Within HSE06, SrAu2S2 (I41/amd) is found to have a computed band gap Eg of 2.42 eV.
Within r2SCAN, the Sr-Pd-Ag compound Sr2PdAg2 (#12) is found to have a computed band gap Eg of 0.00 eV.
CaCu2Si8O20 (P-421c) was studied in r2SCAN, where its computed band gap Eg equals 1.78 eV.
Within HSE06, Li3AmP2 (lithium americium phosphide) (#164) is found to have a computed band gap Eg of 0.37 eV.